La₃YNi₈ in #8, Va_{Ni}× defect (site 1 of 4), 36-atom supercell by r2SCAN+rVV10 → electronic density of states near the Fermi level (within about 0.4 eV) 0.656 states/eV per atom
Cu₃AsSe₄ in #31 by DFT-LDA → electronic density of states near the Fermi level (within about 0.4 eV) 0.366 states/eV per atom
HfTi3Ge2Si6 in C2, neutral Ge vacancy (10-fold site), 36-atom cell by DFT (r2SCAN) → electronic density of states near the Fermi level (within about 0.4 eV) 0.406 states/eV per atom
Sr₇Ca₃ in #12 by vdW-DF-C09 → electronic density of states near the Fermi level (within about 0.4 eV) 1.388 states/eV per atom
InGaSb₂ in #160 by BEEF-vdW → electronic density of states near the Fermi level (within about 0.4 eV) 0.070 states/eV per atom
Mg5HfAu6 in P-1, neutral Mg vacancy (site 3 of 3), 24-atom cell by DFT (PBEsol) → electronic density of states near the Fermi level (within about 0.4 eV) 0.387 states/eV per atom
Ba₃Ga₄Si₂ in #12 by HSEsol → electronic density of states near the Fermi level (within about 0.4 eV) 0.359 states/eV per atom
LaCoC in #131, Va_{Co}× defect, 24-atom supercell by DFT (r2SCAN) → electronic density of states near the Fermi level (within about 0.4 eV) 0.582 states/eV per atom
MgRhSi2 in Cmcm by hybrid DFT (HSE06) → electronic density of states near the Fermi level (within about 0.4 eV) 0.223 states/eV per atom
MgY₃Sc₃Se₈ in #166, Va_{Se}× defect (5-fold site), 30-atom supercell by hybrid DFT (HSE06) → electronic density of states near the Fermi level (within about 0.4 eV) 0.262 states/eV per atom
Al₂C in #164, Pb_{Al} defect, substitution level 1/18 by HISS → electronic density of states near the Fermi level (within about 0.4 eV) 0.083 states/eV per atom
TiRhAs in Pnma, Mn substituting for Ti, 1 in 8 by HISS (remark: doubtful: the cells may be in different spin or electronic states, so their differences needn't come from the stated change) → electronic density of states near the Fermi level (within about 0.4 eV) 0.221 states/eV per atom, spin polarization near EF 22.97 %, net spin magnetisation per cell 2.998 μB